Simulation summary

compound  symmetry  system  functional  remark  result
Cu₃LaCa₃O₆Cl₂  I4mm, no. 107  -  r²SCAN+rVV10  -  volume 14.0 Å³/atom
MgB₂F₈  I4/m, no. 87  -  r²SCAN  -  formation energy -3.28 eV/atom
Sc₇O₆N₃  P-31m, no. 162  -  r²SCAN  -  bulk modulus 147 GPa
SnCo₂Ti₂Te(100) surface  I-42d, no. 122  nonmagnetic calculation  r²SCAN  may be polar  surface energy 2.05 J/m2